{"formula": "BaLa3Te4", "sg": "#65", "xc": "r²SCAN+rVV10", "G-modulus [GPa]": 26, "Young's modulus (Y) [GPa]": 67}
{"formula": "Mn2FeAl4", "sg": "#12", "xc": "r²SCAN", "G-modulus [GPa]": 68, "Young's modulus (Y) [GPa]": 170}